formula; symmetry; case; functional; remark; magnetization M [μ_B/atom]
CoF₆Fe; #148; -; WC; -; 0.12
F₆IrZn; #148; -; PBEsol; -; 0.12
KPrO2; R-3m; -; r2SCAN; -; 0.50
Au₃Cr; #194; moments alternating up-down-up-down; WC; -; 0.00
HfTe₆TiV; #156; +1.6% isotropic strain within the (0001) plane; rev-vdW-DF2; -; 0.14
C₆Np; #123; -; r2SCAN; not the ground state; 0.00
CoFe₃Mn₂; #12; +1.6% isotropic strain within the (001) plane; PBEsol; doubtful; 0.17
AlMn₃; #194; -; PBEsol; not the ground state; 0.78
Fe3Co2Pd; P-3m1; -; r2SCAN; -; 2.21
ClHoIn₂O₄; #123; -; r2SCAN; doubtful: the cell isn't fully relaxed; 0.50
MoRu; #221; -; mBEEF; -; 0.54
Mn2Fe3Ni5; P4/mmm; -; vdW-DF-cx; -; 1.27
Ba₃Mn₂O₅; #71; in the Ba₃Cu₂O₅ lattice; PBEsol; -; 0.70
Co₅Ir; #189; -; WC; -; 1.37
Cr₂MnO₈Ta; #8; -; HSE06; -; 0.67
VC; P-6m2; -; PBEsol+SOC; -; 0.32